DFT results

When Au substituting for Ag in Ba4MgAg2 [P63/mmc] (1 in 12) is calculated with BLYP, the density of states within about 0.4 eV of the Fermi level is 0.913 states/eV per atom. When Sn_{Zn} in Mg4NiZn [Fmmm] (1 in 4) is calculated with OFR2, the density of states within about 0.4 eV of the Fermi level is 0.400 states/eV per atom. When P_{Sb} in SrCu2SnSb2 [P-3m1] (1 in 8) is calculated with r²SCAN+SOC, the density of states within about 0.4 eV of the Fermi level is 0.192 states/eV per atom. When Sc4Cu3Ag3 [Amm2] is calculated with WC, the density of states within about 0.4 eV of the Fermi level is 0.687 states/eV per atom. We ran PBEsol on a neutral Sc vacancy (8-fold site) in Sc4AgCu2Al [R-3m] (32-atom cell) and found that its density of states within about 0.4 eV of the Fermi level is 0.816 states/eV per atom. We ran HSE06 on HfCoNiIn [F-43m] and found that its density of states within about 0.4 eV of the Fermi level is 0.147 states/eV per atom, its spin polarisation near the Fermi level is 80.50 % and its largest spin moment on one atom is 1.787 μB. We ran HSE06 on SiBi3O7 [P63] and found that its density of states within about 0.4 eV of the Fermi level is 0.324 states/eV per atom. We ran r2SCAN on neutral Va_{Pt} in Zr2PtPdAl2 [P-6m2] (36-atom cell) and found that its density of states within about 0.4 eV of the Fermi level is 0.577 states/eV per atom.